Calculated properties

We ran EAM (force field) on Al₃Cu₂NiZr₃ (space group P6̄2m, No. 189) (remark: without LO-TO splitting) and found that its highest phonon wavenumber at q = 0 (without LO–TO splitting) is 348 cm⁻¹.
When NiSrSi₂ (space group R3m, No. 160) is calculated with PET-OMat-S (machine-learned potential) (remark: without LO-TO splitting), the highest phonon wavenumber at q = 0 (without LO–TO splitting) is 336 cm⁻¹.
When Bi₂AgF₈ (space group C2/m, No. 12) is calculated with SevenNet-0 (machine-learned potential) (remark: without LO-TO splitting), the highest phonon wavenumber at q = 0 (without LO–TO splitting) is 326 cm⁻¹.
We ran PBEsol on KTlCu2Cl4 (space group I222) (remark: without LO-TO splitting) and found that its highest phonon wavenumber at q = 0 (without LO–TO splitting) is 388 cm⁻¹.
We ran PET-MAD-S 1.6 (machine-learned potential) on half-Heusler RhHfAs (space group F4̄3m, No. 216) (remark: without LO-TO splitting) and found that its highest phonon wavenumber at q = 0 (without LO–TO splitting) is 217 cm⁻¹.
We ran PET-MAD-S 1.6 (machine-learned potential) on ZnHgSSe (space group Pm, No. 6) (remark: without LO-TO splitting) and found that its highest phonon wavenumber at q = 0 (without LO–TO splitting) is 290 cm⁻¹.
When ScCsGeBr₆ (space group P312, No. 149) is calculated with PET-OMat-S (machine-learned potential) (remark: without LO-TO splitting), the highest phonon wavenumber at q = 0 (without LO–TO splitting) is 241 cm⁻¹.
We ran PBEsol on PtRh₂ (space group I4/mmm, No. 139) (remark: without LO-TO splitting) and found that its highest phonon wavenumber at q = 0 (without LO–TO splitting) is 231 cm⁻¹.